Simulation summary

compound; space group; theory; reflectance (λ = 450 nm) [%]; reflectance (λ = 550 nm) [%]; reflectance (λ = 633 nm) [%]; reflectance (λ = 650 nm) [%]
Ni3IrGe2; Pmc21; r2SCAN meta-GGA; 49; 52; 54; 54